Simulation summary

1. monoclinic Rb$_3$Sr$_2$UO$_6$ (space group #12): r²SCAN+U shifted to the HSE06 gap refractive index in the long-wavelength limit 1.81, optical dielectric constant 3.28, optical constant n at 589 nm 1.84, long-wavelength birefringence 0.038, birefringence (λ = 589 nm) 0.040, Abbe number 37